When a free-standing (101) film of 8 cation layers cut from polar orthorhombic (Pca21) ZrO2 (polar axis c, with 3 H2O taken up on each face per 37 Å² cell) is calculated with r2SCAN+rVV10 (remark: the same calculation in HSE06 missed its lab check; it may have no barrier to the lower form; sensitive to the arrangement of H; only metastable; the k-mesh can miss a band edge), the ionization energy from the bulk VBM at the positive polar surface is 5.14 eV and the depth of the bulk valence band maximum below the vacuum level of the negative polar face is 7.62 eV.
We ran one-shot HSE06 on r2SCAN+rVV10 orbitals and geometries on an unsupported 5-cation-layer (111) slab cleaved from ferroelectric o-HfO$_{2}$ (Pca21) (polar axis [001], O → N on the + face and O → F on the − face, 1 each per 45 Å²) (remark: this method missed its lab check; the k-mesh can miss a band edge) and found that its ionization energy from the bulk VBM at the positive polar surface is 7.64 eV and its depth of the bulk valence band maximum below the vacuum level of the negative polar face is 8.02 eV.
We ran one-shot HSE06 on r2SCAN+rVV10 orbitals and geometries on a free-standing (001)-cut membrane of rutile-structured TiO$_{2}$ (P42/mnm) comprising 10 cationic layers (ε$_{xx}$ = ε$_{yy}$ = +2%, clean slab) (remark: not checked against measurements; the k-mesh can miss a band edge) and found that its ionization potential (IP) at the face with the higher vacuum level is 6.95 eV and its ionisation energy on the lower-vacuum-level side is 6.90 eV.
We ran one-shot HSE06 on r2SCAN+rVV10 orbitals and geometries on an m-Hf$_{0.5}$Zr$_{0.5}$O$_{2}$ (111) slab in vacuum (P21/c, 8 cation layers) (Hf/Zr/Hf/Zr plane sequence, 4 O replaced per side per 49 Å² cell, with 2 F for every O removed) (remark: this method missed its lab check; the k-mesh can miss a band edge) and found that its IP (bulk VBM, higher-vacuum-level side) is 10.61 eV and its IE from the bulk valence band edge (lower-E$_{vac}$ face) is 10.58 eV.
When an m-Hf$_{0.5}$Zr$_{0.5}$O$_{2}$ ($\bar{1}$11) slab in vacuum (P21/c, 6 cation layers) (Hf and Zr in alternate planes, bare, doped with 1 Sr for Hf and 1 O vacancy per 44 Å² cell, dopants in the middle layers) is calculated with r2SCAN+rVV10 (remark: not checked against measurements; the k-mesh can miss a band edge), the ionization potential (IP) at the face with the higher vacuum level is 6.84 eV, the ionisation energy on the lower-vacuum-level side is 6.73 eV, the EA (higher-vacuum-level surface) is 3.29 eV, the E$_{EA}$ on the low-vacuum-level side of the slab is 3.18 eV and the theoretical bandgap energy (counting any surface states) is 3.55 eV.
When a freestanding 4-cation-layer (001) slab cleaved from bulk C2/m β-Ga$_{2}$O$_{3}$ (pristine surface, indexed using lattice parameters 12.2, 3.0 and 5.8 Å) is calculated with one-shot HSE06 on r2SCAN+rVV10 orbitals and geometries (remark: this method missed its lab check; it may have no barrier to the lower form; only metastable; the k-mesh can miss a band edge), the IP (bulk VBM, higher-vacuum-level side) is 10.33 eV and the IE from the bulk valence band edge (lower-E$_{vac}$ face) is 8.91 eV.
When a free-standing (01-12) film of 8 cation layers cut from α (corundum, R-3c) Al2O3 (indexed on a 4.8 × 4.8 × 13.0 Å cell, with 3 H2O taken up on each face per 24 Å² cell) is calculated with one-shot HSE06 on r2SCAN+rVV10 orbitals and geometries (remark: this method missed its lab check; some molecules are loosely bound and turn easily; sensitive to the arrangement of H; the k-mesh can miss a band edge), the ionization energy from the bulk VBM averaged over both surfaces is 7.10 eV.